Simulation summary

| formula | system | method | remark | segregation energy from its most stable site in bulk Ir (negative if bound) (most stable site) [eV] |
|---|---|---|---|---|
| Sn at the Σ9 (114)[1-10] symmetric tilt grain boundary in fcc Ir | 0.8 solute atoms per nm² | DFT-PBEsol | the same calculation in r2SCAN missed its lab check; a lower structure may exist | -1.28 |